DFT results

[DFT-PBE] Ga2Pd6Ge (P-62m): cell volume per atom = 15.4 Å^3/atom